Computed values

## Nb₂CN [#123], (001) in-plane biaxial strain of -0.5%
r²SCAN results
average volume per atom: 10.9 Å³ per atom